crystal; functional; remark; result
Zr-substituted Cu(111) (one host atom replaced in the top layer); RPBE on rescaled rev-vdW-DF2 geometries; the same calculation in rev-vdW-DF2 missed its lab check on pure metals; "Zr-for-Cu substitution energy vs. solid zirconium and copper 0.36 eV; segregation energy E_seg with respect to the same type of site at a depth of 4.1 Å (negative if this site is favoured) -0.07 eV"
the reaction BHF2* → BF2* + H* on Ir(100); r2SCAN+rVV10//rev-vdW-DF2; "the same calculation in rev-vdW-DF2 missed its lab check; no saddle, as the path falls straight to the products; a reactant or product has no intact minimum"; highest energy on the proposed pathway, relative to the vapour-phase reactant -0.12 eV